DFT results

Compound	Case	Method	Remark	Initial-state chemical shift of the Zn 1s binding energy from its mean in the defect-free film [eV]	Change in the atom's initial-state Zn 1s binding energy on introducing the defect [eV]
amorphous multicomponent oxide with In, Ga and Zn cations in a mole ratio of 5:1:6	Zn atom (bonded to 4 O; 3.11 Å from the defect) at an O vacancy holding one H (charge +1; as H on metal; the missing O was bonded to 2 In and 1 Ga; nearest metals Ga at 1.8 Å, In at 2.5 Å, In at 2.5 Å, Zn at 3.2 Å and In at 3.6 Å)	DFT-r2SCAN	not checked against measurements; a learned potential made the glass; without the cell's charged background, about 0.2 eV higher per unit of positive charge; with the core hole its sign may differ	0.04	-0.02
Ga-Zn-O in the amorphous phase (Ga:Zn at. ratio 1:2)	Zn atom (bonded to 3 O; to 4 O without the defect; 1.74 Å from the defect) at an O vacancy (charge 0; the missing O was bonded to 1 Ga and 2 Zn; nearest metals Zn at 1.3 Å, Ga at 1.6 Å, Zn at 1.7 Å, Zn at 3.4 Å and Ga at 3.5 Å)	DFT-r2SCAN	not checked against measurements; a learned potential made the glass; with the core hole its sign may differ	0.79	0.90
amorphous Ga-Zn oxide (Ga:Zn = 5:1)	Zn atom (bonded to 4 O; 3.82 Å from the defect) at an O vacancy holding two H (charge 0; as two H on metals; the missing O was bonded to 3 Ga; nearest metals Ga at 1.9 Å, Ga at 2.1 Å, Ga at 2.6 Å, Ga at 3.0 Å and Ga at 3.4 Å)	DFT-r2SCAN	not checked against measurements; a learned potential made the glass; with the core hole its sign may differ	0.42	-0.05
amorphous multicomponent oxide with In, Ga and Zn cations in a mole ratio of 1:3:2	Zn atom (bonded to 5 O; 3.74 Å from the defect) at interstitial H (charge -1; as a hydroxyl; nearest metals Ga at 2.5 Å, Zn at 2.5 Å, Zn at 2.6 Å, Ga at 2.7 Å and In at 2.9 Å)	DFT-r2SCAN	not checked against measurements; a learned potential made the glass; metals trap two of the electrons, and in HSE06 such forms are almost never as stable as charge +1; includes a lasting rearrangement of the glass; without the cell's charged background, about 0.2 eV higher per unit of positive charge; with the core hole its sign may differ	0.01	-0.06
amorphous In-Ga-Zn oxide (In:Ga:Zn = 1:1:2)	Zn atom (bonded to 4 O; 3.51 Å from the defect) at an O vacancy (charge 0; the missing O was bonded to 1 Ga and 2 Zn; nearest metals Zn at 1.6 Å, Ga at 1.6 Å, Zn at 2.1 Å, Zn at 3.3 Å and Ga at 3.3 Å)	DFT-r2SCAN	not checked against measurements; a learned potential made the glass; includes a lasting rearrangement of the glass; with the core hole its sign may differ	-0.26	-0.03
amorphous In-Zn oxide (In:Zn = 1:5)	Zn atom (bonded to 4 O; 4.00 Å from the defect) at an O vacancy holding two H (charge +2; as one H on metal and a hydroxyl; the missing O was bonded to 2 In and 2 Zn; nearest metals Zn at 1.9 Å, Zn at 1.9 Å, In at 2.6 Å, In at 2.9 Å and Zn at 3.3 Å)	DFT-r2SCAN	not checked against measurements; a learned potential made the glass; without the cell's charged background, about 0.2 eV higher per unit of positive charge; with the core hole its sign may differ	-0.08	0.04
amorphous multicomponent oxide with In, Ga and Zn cations in a mole ratio of 3:2:1	Zn atom (bonded to 3 O; to 4 O without the defect; 2.47 Å from the defect) at an O vacancy (charge 0; the missing O was bonded to 1 Ga and 3 Zn; nearest metals Zn at 1.6 Å, Ga at 1.7 Å, Zn at 2.3 Å, Zn at 2.5 Å and In at 3.2 Å)	DFT-r2SCAN	not checked against measurements; a learned potential made the glass; with the core hole its sign may differ	0.48	0.81
amorphous InGaZnO4 (cooled at 3 K/ps)	Zn atom (bonded to 4 O; 2.48 Å from the defect) at an O vacancy holding two H (charge +2; as one H on metal and a hydroxyl; the missing O was bonded to 2 In and 2 Zn; nearest metals In at 2.1 Å, In at 2.1 Å, Zn at 2.2 Å, Zn at 2.5 Å and Ga at 3.4 Å)	DFT-r2SCAN	not checked against measurements; a learned potential made the glass; without the cell's charged background, about 0.2 eV higher per unit of positive charge; with the core hole its sign may differ	0.01	0.35
In-Zn-O in the amorphous phase (In:Zn at. ratio 1:2)	Zn atom (bonded to 3 O and 1 H; to 4 O without the defect; 1.65 Å from the defect) at an O vacancy holding one H (charge +1; as H on metal; the missing O was bonded to 3 Zn; nearest metals Zn at 1.7 Å, Zn at 1.8 Å, Zn at 2.7 Å, Zn at 2.9 Å and Zn at 3.2 Å)	DFT-r2SCAN	not checked against measurements; a learned potential made the glass; without the cell's charged background, about 0.2 eV higher per unit of positive charge; with the core hole its sign may differ	0.65	0.73
amorphous multicomponent oxide with In, Ga and Zn cations in a mole ratio of 2:1:3	Zn atom (bonded to 4 O; 3.17 Å from the defect) at an O vacancy holding one H (charge -1; as H on metal; the missing O was bonded to 1 In and 3 Zn; nearest metals Zn at 2.0 Å, Zn at 2.2 Å, In at 2.2 Å, Zn at 2.4 Å and Zn at 3.2 Å)	DFT-r2SCAN	not checked against measurements; a learned potential made the glass; it may ionize in a larger cell; metals trap two of the electrons, and in HSE06 such forms are almost never as stable as charge +1; without the cell's charged background, about 0.2 eV higher per unit of positive charge; with the core hole its sign may differ	-0.20	0.11
amorphous multicomponent oxide with In, Ga and Zn cations in a mole ratio of 1:4:1	Zn atom (bonded to 4 O; 3.00 Å from the defect) at an O vacancy with one H 3.1 Å away (charge -1; as H on metal; the missing O was bonded to 3 Ga; the metals nearest to the vacant site are Ga at 1.6 Å, Ga at 2.3 Å, Ga at 2.6 Å, Ga at 3.0 Å and Zn at 3.2 Å)	DFT-r2SCAN	not checked against measurements; a learned potential made the glass; it may ionize in a larger cell; metals trap two of the electrons, and in HSE06 such forms are almost never as stable as charge +1; includes a lasting rearrangement of the glass; without the cell's charged background, about 0.2 eV higher per unit of positive charge; with the core hole its sign may differ	-0.06	0.19
amorphous Ga-Zn oxide (Ga:Zn = 2:1)	Zn atom (bonded to 3 O; to 4 O without the defect; 2.69 Å from the defect) at an O vacancy (charge 0; the missing O was bonded to 2 Ga and 1 Zn; nearest metals Ga at 1.2 Å, Ga at 1.5 Å, Zn at 2.7 Å, Ga at 3.5 Å and Zn at 3.6 Å)	DFT-r2SCAN	not checked against measurements; a learned potential made the glass; includes a lasting rearrangement of the glass; with the core hole its sign may differ	0.33	0.95